Calculations on an ultrathin sheet of CdMgI4 (C2/m) (1 ML) with PBE0@PBE yield a calculated lowest direct bandgap of 4.215 eV.